single W adatom on 1 ML pseudomorphic Pd/Ru(0001) / RPBE (remark: not checked against measurements; functionals disagree on its spin; the added element's arrangement is assumed) / hopping diffusion barrier in the easiest direction 0.159 eV / barrier for exchange with a surface atom 0.490 eV